Mg2HgZn2S5 (I-4m2), on the lattice of Mg2HgZn2Se5; HSE06; theoretical electronic band gap: 2.07 eV